Calculated properties

Within harmonic transition-state theory on rev-vdW-DF2, the reaction (CH3)3CNH2* → CH3C(CH2)(CH3)NH2* + H* on Ru(0001) precovered with 0.6 cymene per nm² (1.59 nm² cell, cymene: p-cymene) (remark: this method missed its lab check on clean surfaces' barriers; may be too fast, as any rise to the separated fragments isn't counted) is found to have a 200 °C forward rate constant, log10(k/s⁻¹) of 6.5, a 300 °C forward rate constant, log10(k/s⁻¹) of 7.5 and a 400 °C forward rate constant, log10(k/s⁻¹) of 8.2. Within harmonic transition-state theory on optB88-vdW//rev-vdW-DF2, the reaction Zr(CH3O)(CH3)* → Zr(CH3O)* + CH3* on Al-terminated D023-ZrAl3(110) (remark: the same calculation in rev-vdW-DF2 missed its lab check on barriers; the saddle has no imaginary mode on a rigid slab) is found to have a 200 °C forward rate constant, log10(k/s⁻¹) of 5.3, a 300 °C forward rate constant, log10(k/s⁻¹) of 6.7, a 400 °C forward rate constant, log10(k/s⁻¹) of 7.6 and a log10 of the reverse rate constant in s⁻¹ at 300 °C, per site at unit coverages of 7.9. the reaction Co(iPr-amd)2* → Co(CH3CH(CH3)NC(CH2)NCH(CH3)CH3)(iPr-amd)* + H* on Si-terminated CoSi2(111) precovered with 2.0 N(CH3)2 per nm² (1.49 nm² cell, iPr-amd: N,N'-diisopropylacetamidinate) was studied in harmonic transition-state theory on optB88-vdW//rev-vdW-DF2 (remark: the same calculation in rev-vdW-DF2 missed its lab check on clean surfaces' barriers; may be too fast, as any rise to the separated fragments isn't counted), where its 200 °C forward rate constant, log10(k/s⁻¹) equals 1.2, its 300 °C forward rate constant, log10(k/s⁻¹) equals 3.0, its 400 °C forward rate constant, log10(k/s⁻¹) equals 4.3 and its decadic logarithm of the reactive sticking coefficient at 300 °C in the absence of blocking by the layer equals -1.5. Within harmonic transition-state theory on RPBE//rev-vdW-DF2, the reaction Mo(PhEt)2* → Mo(cyclo[C(CHCH3)CHCHCHCHCH])(PhEt)* + H* on Mo(110) precovered with 4.6 H per nm² (1.75 nm² cell, PhEt: ethylbenzene) (remark: may be too fast, as any rise to the separated fragments isn't counted; the reactant is unbound in this method, so this means little) is found to have a 200 °C forward rate constant, log10(k/s⁻¹) of 9.2, a 300 °C forward rate constant, log10(k/s⁻¹) of 9.9 and a 400 °C forward rate constant, log10(k/s⁻¹) of 10.5. CH3CH* → CH2CH* + H* on the Si/Ti-terminated C54-TiSi2(131) surface (lattice parameters a < b < c) was studied in harmonic transition-state theory on optB88-vdW//rev-vdW-DF2 (remark: the same calculation in rev-vdW-DF2 missed its lab check on barriers), where its 200 °C forward rate constant, log10(k/s⁻¹) equals 6.8, its 300 °C forward rate constant, log10(k/s⁻¹) equals 7.9, its 400 °C forward rate constant, log10(k/s⁻¹) equals 8.6 and its log10 of the reverse rate constant in s⁻¹ at 300 °C, per site at unit coverages equals 8.9. Within harmonic transition-state theory on r2SCAN+rVV10//rev-vdW-DF2, the step N2O* → NO* + N* on hfac-precovered Rh(111) (1.3 hfac/nm²) (1.57 nm² cell, hfac: hexafluoroacetylacetonate) (remark: the same calculation in rev-vdW-DF2 missed its lab check on clean surfaces' barriers; the slab's lower magnetic state isn't used) is found to have a 200 °C forward rate constant, log10(k/s⁻¹) of 11.1, a 300 °C forward rate constant, log10(k/s⁻¹) of 11.3, a 400 °C forward rate constant, log10(k/s⁻¹) of 11.4, a log10 of the reverse rate constant in s⁻¹ at 300 °C, per site at unit coverages of -6.4 and a decadic logarithm of the reactive sticking coefficient at 300 °C in the absence of blocking by the layer of -0.1. Within harmonic transition-state theory on r2SCAN+rVV10//rev-vdW-DF2, the reaction CH3CH2OH* → CH3CHOH* + H* on Ir(111) precovered with 1.9 (EtCp) per nm² (1.61 nm² cell) (remark: the same calculation in rev-vdW-DF2 missed its lab check on clean surfaces' barriers) is found to have a 200 °C forward rate constant, log10(k/s⁻¹) of 6.8, a 300 °C forward rate constant, log10(k/s⁻¹) of 7.8, a 400 °C forward rate constant, log10(k/s⁻¹) of 8.5 and a log10 of the reverse rate constant in s⁻¹ at 300 °C, per site at unit coverages of 7.2. Within harmonic transition-state theory on rev-vdW-DF2, Al-to-Ru ligand transfer on Al/Ru-terminated RuAl(110) (Al(CH3CH(CH2)CH3)3F* + RuF4* → Al(CH3CH(CH2)CH3)2F* + Ru(CH3CH(CH2)CH3)F4*) (remark: this method missed its lab check on barriers; the barrier may be too low, as DFT didn't follow the whole path) is found to have a log10(kf/s⁻¹) at 200 °C, per site at unit coverages of 2.6, a log10(kf/s⁻¹) at 300 °C, per site at unit coverages of 4.5, a log10(kf/s⁻¹) at 400 °C, per site at unit coverages of 5.9 and a log10 of the reverse rate constant in s⁻¹ at 300 °C, per site at unit coverages of -1.7. the reaction Hf(MeCp)(CH3)* → Hf(MeCp)* + CH3* on Si-terminated HfSi(210) (axes b < c < a) was studied in harmonic transition-state theory on optB88-vdW//rev-vdW-DF2 (remark: the same calculation in rev-vdW-DF2 missed its lab check on barriers), where its 200 °C forward rate constant, log10(k/s⁻¹) equals -1.5, its 300 °C forward rate constant, log10(k/s⁻¹) equals 1.1, its 400 °C forward rate constant, log10(k/s⁻¹) equals 2.9 and its log10 of the reverse rate constant in s⁻¹ at 300 °C, per site at unit coverages equals 10.1. the reaction Ni(dmap)2* → Ni(CH3N(CH3)CHCH(CH3)O)(dmap)* + H* on Ni/Si-terminated NiSi(111) precovered with 3.9 I per nm² (1.54 nm² cell, dmap: 1-dimethylamino-2-propoxide) was studied in harmonic transition-state theory on RPBE//rev-vdW-DF2 (remark: the barrier may be far too high, as the path may not begin at the reactant's lowest pose; the layer rearranges into a higher form than its reference, and a lower one may exist; may be too fast, as any rise to the separated fragments isn't counted), where its 200 °C forward rate constant, log10(k/s⁻¹) equals -17.5, its 300 °C forward rate constant, log10(k/s⁻¹) equals -12.3 and its 400 °C forward rate constant, log10(k/s⁻¹) equals -8.7. cleavage of SiH3CH3* into SiH2CH3* + H* on a tetragonal MoSi2(112) slab terminated by Si and pre-covered by 4.0 N(CH3)2 per nm² (supercell area of 1.24 nm²) was studied in harmonic transition-state theory on RPBE//rev-vdW-DF2 (remark: the barrier may be too high, as the path starts above the reactants' lowest state; the saddle has no imaginary mode on a rigid slab; the barrier may be too low, as DFT didn't follow the whole path; the reactant is unbound in this method, so this means little), where its 200 °C forward rate constant, log10(k/s⁻¹) equals -8.3, its 300 °C forward rate constant, log10(k/s⁻¹) equals -5.0 and its 400 °C forward rate constant, log10(k/s⁻¹) equals -2.7. Within harmonic transition-state theory on RPBE//rev-vdW-DF2, the reaction CH3C(CH3)N* → CH3C(CH2)N* + H* on Al-terminated NiAl(100) is found to have a 200 °C forward rate constant, log10(k/s⁻¹) of 1.5, a 300 °C forward rate constant, log10(k/s⁻¹) of 3.2, a 400 °C forward rate constant, log10(k/s⁻¹) of 4.5 and a log10 of the reverse rate constant in s⁻¹ at 300 °C, per site at unit coverages of 2.4. Within harmonic transition-state theory on RPBE//rev-vdW-DF2, the elementary step CNH2* → CNH* + H* on the Al/Cu-terminated θ-CuAl2(101) surface is found to have a 200 °C forward rate constant, log10(k/s⁻¹) of 4.2, a 300 °C forward rate constant, log10(k/s⁻¹) of 5.8, a 400 °C forward rate constant, log10(k/s⁻¹) of 7.0 and a log10 of the reverse rate constant in s⁻¹ at 300 °C, per site at unit coverages of 3.2.